{"compound": "α-Si3N4", "space_group": "P31c", "system": "Br on N's site, on the 6c site with 3 Si neighbours at a mean 1.73 Å", "method": "HSE06", "remark": "a charge may not be stable; the carriers may be the host's own; the host's gap may be too narrow", "(-2/-3) charge transition level above the VBM [eV]": 5.80, "(-2/-3) charge transition level below the CBM [eV]": 0.34, "(-3/-4) charge transition level above the VBM [eV]": 6.00, "(-3/-4) charge transition level below the CBM [eV]": 0.13}
{"compound": "Li and P co-doped wurtzite AlN (16.7% and 16.7% of cation sites, respectively)", "system": "fully relaxed, single Al₃₂Li₈P₈N₄₈ SQS, single domain", "method": "r2SCAN+rVV10", "remark": "not checked against measurements", "piezoelectric tensor element e33 [C/m²]": 1.69, "piezoelectric tensor element e31 [C/m²]": -0.21, "piezoelectric tensor element e15 [C/m²]": -0.15, "e31,f [C/m²]": -0.79}
{"compound": "Ni₂Si(111) surface", "space_group": "Pnma", "system": "outer planes as cut: Si/Si/Ni2/Si at depths of 0.0/0.2/0.4/0.6 Å, axes: 5.0 × 3.7 × 7.0 Å", "method": "rev-vdW-DF2", "remark": "not checked against measurements", "surface formation energy (at mid-range chemical potentials) [J/m^2]": 2.17, "surface formation energy (Si-poor limit) [J/m^2]": 2.38, "surface formation energy (Si-rich limit) [J/m^2]": 1.96}
{"compound": "cyclo-C(CHC)CCHCHCCH(O) adsorption structure on Ru(10-15)", "method": "rev-vdW-DF2", "remark": "this method missed its lab check", "E_f [CH₄(g)/H₂O(g)/H₂(g) reference] [eV]": 8.03}
{"compound": "V_O in amorphous In-Zn-O (In:Zn = 1:5 at. ratio)", "system": "sample-averaged value", "method": "HSE06", "remark": "a learned potential made the glass; not checked against measurements; the RPA puts such levels lower in energy; some of its traps are shallow in r2SCAN, and may ionise in a larger cell", "energy of the conduction band minimum relative to the (+2/0) transition level, between each charge state's most favourable site [eV]": -0.33}
{"compound": "low-density a-InGaZnO₄ (ρ = 5.24 g/cm³)", "system": "O atom (bonded to 2 Ga and 1 Zn at 1.84 to 1.93 Å), sample 5, generated by quenching, no defect introduced", "method": "HSE06 on r2SCAN geometries", "remark": "such values missed their lab check; a learned potential made the glass", "¹⁷O NMR quadrupolar coupling parameter C_Q [MHz]": 5.71}
{"compound": "the reaction Ti(N(CH3)2)2Cl* → Ti(N(CH3)2)2* + Cl* on Al-terminated γ-TiAl(110)", "method": "r2SCAN+rVV10//rev-vdW-DF2", "remark": "this method puts whole depositions too far uphill; the energy of spin polarization is rev-vdW-DF2's; the slab's lower magnetic state isn't used", "energy of reaction with all species adsorbed separately [eV]": 0.55}
{"compound": "loss of one H atom from adsorbed CH₃CH(CH₃)OH to the surface, forming CH₃CH(CH₃)O* and H*, on Al-terminated Al₃Ti(110)", "method": "r2SCAN+rVV10//rev-vdW-DF2", "remark": "the same calculation in rev-vdW-DF2 missed its lab check", "activation barrier relative to the adsorbed reactant [eV]": 0.68, "transition-state level on the energy profile, with the gas-phase reactant as zero [eV]": -0.24}
{"compound": "(001) SrTiO₃/LaAlO₃ perovskite SL", "system": "repeated bilayers of 3 and 1 cation planes, free of stress, P4bm symmetry, pseudocubic axes chosen so that a ≤ b", "method": "PBEsol on r2SCAN+rVV10 geometries", "remark": "this method missed its lab check", "electronic dielectric constant along a": 5.83, "electronic dielectric constant ε_∞ along b": 5.83, "optical permittivity ε_∞ along c": 5.54}
{"compound": "dissociation of adsorbed HCO into adsorbed CH and O on Co/Si-terminated CoSi(100) at a preadsorbed Si coverage of 13.7 nm⁻²", "system": "lateral cell area: 1.17 nm²", "method": "harmonic transition-state theory on optB88-vdW//rev-vdW-DF2", "remark": "the same calculation in rev-vdW-DF2 missed its lab check on clean surfaces' barriers; the barrier may be far too high, as the path may not begin at the reactant's lowest pose", "log10 of the reverse rate constant in s⁻¹ at 300 °C, per site at unit coverages": -8.3}
{"compound": "the aqueous oxidation of the Si-Si bond of SiF3-Si(SiH3)3 (a cluster model of silicon) by peracetic acid", "system": "3 further explicit waters, etchant at 1 mol/L, multistep oxidation", "method": "PBE0-D3(BJ)/SMD//B3LYP-D4", "remark": "this method missed its lab check", "Gibbs free energy of the reactant complex relative to the separated reactants at 25 °C [kJ/mol]": 29.6, "Gibbs energy of activation for TS1 measured from the separated reactants (Si-O formation and H transfer, 25 °C) [kJ/mol]": 37.7, "free energy of the adduct intermediate relative to the isolated reactants at 25 °C [kJ/mol]": 23.9, "ΔG‡ of TS2 for Si–O formation with Si–Si cleavage, O–O cleavage and H transfer at 25 °C, measured from the separated reactants [kJ/mol]": 36.4, "Gibbs free energy of the product complex relative to the separated reactants at 25 °C [kJ/mol]": -463.2}
{"compound": "In-substituted wurtzite AlN (33.3% cation-site substitution)", "system": "film orientation (0001), -3% biaxial strain, Al₃₂In₁₆N₄₈ simulation cell, one quasi-random structure", "method": "r2SCAN+rVV10", "Bader charge of Al (average) [e]": 2.50, "Bader charge of In (average) [e]": 1.55, "Bader charge of N (average) [e]": -2.18}